DFT results

Compound; Symmetry; System; Theory; Remark; Result
Rb₂CuBiCl₆; No. 123; -; SCAN; doubtful; density of states within about 0.2 eV of the Fermi level 0.176 states/eV per atom
1T-LiTiSe₂; -; -; DFT (LDA); -; "density of states within about 0.2 eV of the Fermi level 0.548 states/eV per atom; mean Fermi velocity 3.586 10⁵ m/s"
CdPbSe2; P4mm; at 1 GPa; DFT (PBEsol); -; "density of states within about 0.2 eV of the Fermi level 0.175 states/eV per atom; mean Fermi velocity 5.488 10⁵ m/s"
MnFePd₆; No. 225; lattice fixed to that of MnFeNi₆; DFT (PBE); -; "density of states within about 0.2 eV of the Fermi level 0.754 states/eV per atom; spin polarisation near the Fermi level -2.12 %; largest spin moment on one atom 3.255 μB"
zirconium nitride; No. 194; -; DFT (PBEsol); -; density of states within about 0.2 eV of the Fermi level 0.301 states/eV per atom
NiCoSi₄; No. 123; -; WC; -; density of states within about 0.2 eV of the Fermi level 0.182 states/eV per atom
IrPdSi₂; No. 31; -; WC; -; density of states within about 0.2 eV of the Fermi level 0.182 states/eV per atom
Ga2CO; P3m1; -1.5% uniaxial strain along [11-20], other dimensions held; DFT (PBEsol); -; "density of states within about 0.2 eV of the Fermi level 0.121 states/eV per atom; energy relative to the unstrained cell 2.258 meV/atom; uniaxial stress, positive in tension -3.842 GPa"
Pt6GaPb; P4/mmm; -; DFT (LDA); -; density of states within about 0.2 eV of the Fermi level 0.512 states/eV per atom
SnPb5Si2; P3m1; -; LDA+SOC; -; density of states within about 0.2 eV of the Fermi level 0.263 states/eV per atom
CdSnSeTe; No. 123; -; DFT (PBEsol); -; "density of states within about 0.2 eV of the Fermi level 0.239 states/eV per atom; mean Fermi velocity 6.409 10⁵ m/s"
TiTaSeTe₃; No. 156; lattice fixed to that of WTaSeTe₃; DFT (r2SCAN); -; density of states within about 0.2 eV of the Fermi level 0.695 states/eV per atom
Ag₅CuSn₂; No. 6; -1.5% [100] uniaxial strain; DFT (PBE); -; "density of states within about 0.2 eV of the Fermi level 0.266 states/eV per atom; energy relative to the unstrained cell 0.969 meV/atom; uniaxial stress, positive in tension -1.014 GPa"
SnCdS₂; No. 123; -; DFT (PBEsol); -; density of states within about 0.2 eV of the Fermi level 0.191 states/eV per atom
body-centered cubic tungsten; -; -; DFT (PBEsol); -; "density of states within about 0.2 eV of the Fermi level 0.454 states/eV per atom; mean Fermi velocity 8.180 10⁵ m/s"
TiTaMo₄; No. 10; (001) in-plane biaxial strain of +1.5%; revPBE; -; density of states within about 0.2 eV of the Fermi level 0.793 states/eV per atom
HfTaCSi; P4/mmm; -; DFT (PBEsol); -; "density of states within about 0.2 eV of the Fermi level 0.396 states/eV per atom; mean Fermi velocity 5.702 10⁵ m/s"
Ta2NbCN2; Pm; +3% biaxial strain in the (100) plane, other dimensions held; DFT (PBE); -; "density of states within about 0.2 eV of the Fermi level 0.241 states/eV per atom; energy relative to the unstrained cell 42.58 meV/atom; mean in-plane stress, positive in tension 17.96 GPa"
dhcp aluminum; -; (0001) in-plane biaxial strain of +2%; DFT (PBEsol); -; "density of states within about 0.2 eV of the Fermi level 0.415 states/eV per atom; mean Fermi velocity 12.82 10⁵ m/s; energy relative to the unstrained cell 6.321 meV/atom; mean in-plane stress, positive in tension 2.706 GPa"
WTiSi2; Pmc21; +2% uniaxial strain along [001], other dimensions held; rSCAN; -; density of states within about 0.2 eV of the Fermi level 0.693 states/eV per atom
CoCu₃; No. 65; +3% (001) biaxial strain, out-of-plane dimension fixed; DFT (PBEsol); doubtful: the average over energy may be far from the value at the Fermi level itself, and can even change the other way; "density of states within about 0.2 eV of the Fermi level 0.728 states/eV per atom; spin polarisation near the Fermi level -51.79 %"
TaWSi4; Cmmm; on the lattice of VWSi4; r2SCAN+rVV10; -; density of states within about 0.2 eV of the Fermi level 0.212 states/eV per atom
TaSnSe₄; -; two-dimensional structure, +3% uniaxial strain along the shortest lattice vector; DFT (PBE); -; "density of states within about 0.2 eV of the Fermi level 0.448 states/eV per atom; energy relative to the unstrained cell 5.323 meV/atom; uniaxial stress, positive in tension 1.300 N/m"
NiBNP; P-6m2; on the lattice of FeBNP; rev-vdW-DF2; -; "density of states within about 0.2 eV of the Fermi level 0.709 states/eV per atom; mean Fermi velocity 2.582 10⁵ m/s; largest spin moment on one atom 0.000 μB"